Simulation summary

* MnNiAl2 [I4/mmm]: r2SCAN, at 300 K with vibrations r2SCAN volume at 300 K including vibrational effects 12.97 Å3/atom